Computed values

formula & case & theory & remark & mean length of the bonds involved in the stretch [Å] & longitudinal interatomic force constant (Cartesian IFC) of the bond [eV/Å²] \\
\hline
α-cristobalite SiO2(101) with 4.9 single silanols per nm² & band of the antisymmetric N-C stretch of CH3 bonded to N (3 modes per cell) at the reacting site after the step La-O-H* + Hf(NMe2)4 → La-O-Hf(NMe2)3* + HNMe2 (earlier: LaCp3 binds at O-H and loses Cp as CpH, then H2O replaces the grafted group's Cp with OH, releasing CpH (twice)), 1.6 nm² cell & r2SCAN+rVV10 & other bonds also changed, which the equation doesn't show; the product may have lower forms & 1.451 & 20.3 \\